DFT results

## gaseous TaCl5(SMe2), name: pentachloro(dimethyl sulfide)tantalum
ωB97X-D3(BJ) results
largest Cl–Ta–S bond angle: 179 degrees

## gaseous TaCl4(SMe)⁻, doublet, anion of: tetrachloro(methanethiolato)tantalum
ωB97X-D3(BJ) results
largest Cl–Ta–S bond angle: 115 degrees